optB88-vdW//rev-vdW-DF2 run on the reaction (CH3)2NNH2* → CH3N(CH2)NH2* + H* on Ir(111) precovered with 11.6 F per nm², 1.03 nm² cell (remark: the same calculation in rev-vdW-DF2 missed its lab check on clean surfaces' barriers; any barrier to entering the layer is left out) finished: ETS relative to the gas-phase reactant = -3.54 eV
optB88-vdW//rev-vdW-DF2 run on reaction Ru(acac)3* → Ru(CH3C(O)CHC(CH2)O)(acac)2* + H* on Ru(0001) precovered with 5.0 O per nm², 1.59 nm² cell, acac: acetylacetonate (remark: the same calculation in rev-vdW-DF2 missed its lab check on clean surfaces' barriers; any barrier to entering the layer is left out) finished: ETS relative to the gas-phase reactant = -2.35 eV
r2SCAN+rVV10//rev-vdW-DF2 run on elementary step Mo(N(CH3)2)4* → Mo(CH3NCH2)(N(CH3)2)3* + H* on the C-covered Mo(110) surface (9.1 C atoms nm⁻²), slab cell with a surface area of 1.75 nm² (remark: the same calculation in rev-vdW-DF2 missed its lab check on clean surfaces' barriers; the layer has a lower arrangement that the search missed; the surface itself rearranges; counts from the reactant's rearranged layer; may include a further rebuilding of the surface) finished: ETS relative to the gas-phase reactant = -4.19 eV
rev-vdW-DF2 run on decomposition of Si3H8* into SiH3SiH2* + SiH3* on the Si-terminated (021) facet of TiSi2 in the C49 structure (cell axes a < c < b) (remark: this method missed its lab check; further bonds break past the saddle) finished: ETS relative to the gas-phase reactant = -0.85 eV
RPBE//rev-vdW-DF2 run on the reaction cyclo[CH2CH2CH2CH2CH2]* → cyclo[CH2CH2CH2CH2CH]* + H* on Si-terminated NiSi2(111) finished: ETS relative to the gas-phase reactant = 1.90 eV
rev-vdW-DF2 run on the reaction SiBr2I2* → SiBrI2* + Br* on Si-terminated tetragonal MoSi2(112) (remark: this method missed its lab check; the barrier may be far too high, as the path may not begin at the reactant's lowest pose; the saddle is mainly another motion than the bond's breaking) finished: ETS relative to the gas-phase reactant = -0.49 eV
optB88-vdW//rev-vdW-DF2 run on the reaction Cu(hfac)(vtms)* → Cu(vtms)* + hfac* on Al-terminated θ-CuAl2(001) precovered with 21.9 Cu per nm², 1.83 nm² cell, hfac: hexafluoroacetylacetonate, vtms: vinyltrimethylsilane, SiC5H12 (remark: the same calculation in rev-vdW-DF2 missed its lab check on clean surfaces' barriers; the saddle has no imaginary mode on a rigid slab; the surface itself rearranges; counts from the reactant's rearranged layer; the layer is metastable) finished: ETS relative to the gas-phase reactant = -2.27 eV
r2SCAN+rVV10//rev-vdW-DF2 run on reaction Rh(acac)3* → Rh(acac)2* + acac* on Rh(111) precovered with 2.5 CH3 per nm², 1.57 nm² cell, acac: acetylacetonate (remark: the same calculation in rev-vdW-DF2 missed its lab check on clean surfaces' barriers; the layer rearranges into a higher form than its reference, and a lower one may exist; the search may have missed a lower arrangement of the layer; any barrier to entering the layer is left out; DFT didn't follow the whole path; the saddle is mainly another motion than the bond's breaking; the slab's lower magnetic state isn't used) finished: ETS relative to the gas-phase reactant = -1.68 eV